Simulation summary

## ZnInGaO₄ (indium gallium zinc oxide) (space group R3m, #160), substitutional Na on the In site, ordered structure, neutral charge state, defect concentration 1×10²⁰ cm⁻³
HSE06 (partly with r²SCAN force constants) + T-matrix and Boltzmann transport results
remark: the same calculation in r2SCAN missed its lab check; the real, disordered material conducts heat much less well
mode-averaged phonon-defect scattering rate at 0.5 THz with only the interatomic force constants (IFCs) perturbed: 0.11 ns⁻¹
mode-averaged phonon-defect scattering rate at 1 THz with only the interatomic force constants (IFCs) perturbed: 2.1 ns⁻¹
mode-averaged phonon-defect scattering rate at 1.5 THz with only the interatomic force constants (IFCs) perturbed: 15 ns⁻¹
mode-averaged phonon-defect scattering rate at 2 THz with only the interatomic force constants (IFCs) perturbed: 88 ns⁻¹
mode-averaged phonon-defect scattering rate at 3 THz with only the interatomic force constants (IFCs) perturbed: 93 ns⁻¹
mode-averaged phonon-defect scattering rate at 4 THz with only the interatomic force constants (IFCs) perturbed: 130 ns⁻¹